Simulation summary

1. LaRu2P (Cmcm): r²SCAN DOS(E_F) 0.45 per eV per atom
2. HoZn5 (P63/mmc): r²SCAN DOS(E_F) 0.25 per eV per atom
3. Y2Fe15Al2 (R-3m, no. 166): r²SCAN DOS(E_F) 0.61 per eV per atom
4. TiOsP (P-62m, no. 189): r²SCAN DOS(E_F) 0.80 per eV per atom
5. Mg3Ga12Sn (P4/mmm, no. 123): r²SCAN DOS(E_F) 0.35 per eV per atom
6. Sc8Hf (I4/mmm, no. 139): r²SCAN DOS(E_F) 1.30 per eV per atom
7. MgTi3N (Cmcm, no. 63): r²SCAN DOS(E_F) 0.58 per eV per atom
8. Cs2KNp2S7 (I4/mmm, no. 139): r2SCAN+rVV10 DOS(E_F) 0.18 per eV per atom
9. pyrochlore PbSnO3: r²SCAN DOS(E_F) 0.34 per eV per atom
10. Ni2GaAl (Fm-3m, no. 225): r²SCAN DOS(E_F) 0.41 per eV per atom
11. Zn17Al2 (R-3m, no. 166): r²SCAN DOS(E_F) 0.32 per eV per atom
12. Heusler Co2FeGe (Fm-3m): r²SCAN DOS(E_F) 0.15 per eV per atom
13. CaYIn2 (Fm-3m, no. 225): r²SCAN DOS(E_F) 0.48 per eV per atom
14. NiPd3Se6 (R3): r²SCAN DOS(E_F) 0.45 per eV per atom
15. Gd3IrGa2AlGe2 (Amm2, no. 38): r²SCAN DOS(E_F) 0.23 per eV per atom
16. Sc6GaAs2S3 (C2/m): r²SCAN DOS(E_F) 0.28 per eV per atom
17. V10Si6C (P-31m, no. 162): r²SCAN DOS(E_F) 0.71 per eV per atom
18. L12 La3In (Pm-3m, no. 221): r²SCAN DOS(E_F) 1.19 per eV per atom
19. V14WAl (Cmmm, no. 65): r²SCAN DOS(E_F) 1.00 per eV per atom
20. Ni2Si (Pnma): r²SCAN DOS(E_F) 0.47 per eV per atom
21. BaPd4Ge4 (I4/m, no. 87): r²SCAN DOS(E_F) 0.31 per eV per atom
22. YNiSn3 (I4mm, no. 107): r²SCAN DOS(E_F) 0.39 per eV per atom
23. TiRe (Pm-3m): r²SCAN DOS(E_F) 0.71 per eV per atom
24. Y3VPt12 (P4/mmm): r²SCAN DOS(E_F) 0.69 per eV per atom